Simulation summary

- KIrPtAs2 in I-4m2, no spin: r2SCAN meta-GGA enthalpy of formation -0.46 eV/atom
- Rb3As7 (rubidium arsenide) in Cm: r2SCAN+rVV10 enthalpy of formation -0.40 eV/atom
- Y6OsI10 in P-1: r2SCAN+rVV10 enthalpy of formation -1.39 eV/atom
- K3Mg2SbO6 in C2/m: r2SCAN meta-GGA enthalpy of formation -2.13 eV/atom
- Mg2Zr7Pt in P4/mmm: r2SCAN meta-GGA enthalpy of formation -0.19 eV/atom
- Be4BO4N in Cmc21: GGA-PBE enthalpy of formation -2.37 eV/atom
- P8S19 in R3: r2SCAN+D4 enthalpy of formation -0.21 eV/atom
- TlLaSe2 (thallium lanthanum selenide) in R-3m: GGA-PBE enthalpy of formation -1.45 eV/atom
- CuZn2AlSe4 (copper zinc aluminum selenide) in I-4: r2SCAN+rVV10 enthalpy of formation -0.78 eV/atom
- RbPbThF7 (rubidium lead thorium fluoride) in P21/m: r2SCAN meta-GGA enthalpy of formation -3.60 eV/atom
- dipotassium monoxide in Pnma: r2SCAN meta-GGA enthalpy of formation -1.14 eV/atom [experimental value: K2O (Fm-3m): formation enthalpy = -361.5 kJ/mol, or -1.249 eV/atom (298 K)]
- Mn2CrO4 (manganese chromium oxide) in Fd-3m: r2SCAN+U enthalpy of formation -1.98 eV/atom
- CaCo2P2 (calcium cobalt phosphide) in I4/mmm, no spin: GGA-PBE enthalpy of formation -0.85 eV/atom
- In-Bi compound In2Bi in R-3m: r2SCAN meta-GGA enthalpy of formation -0.01 eV/atom
- Ti-Pt-Cu compound TiPtCu in I4mm: r2SCAN meta-GGA enthalpy of formation -0.68 eV/atom
- Mn3CrRh4Te4 (manganese chromium rhodium telluride) in P-4m2: r2SCAN meta-GGA enthalpy of formation -0.40 eV/atom